First-principles data

F4 O1 Rb2 S1 Te1 [#8] by DFT-LDA (remark: doubtful: it includes the strain energy of another functional's geometry) → excess enthalpy over a mechanical mixture of C2/m Rb$_{2}$TeO$_{2}$F$_{4}$ and C2/m Rb$_{2}$TeS$_{2}$F$_{4}$ 15.73 meV per atom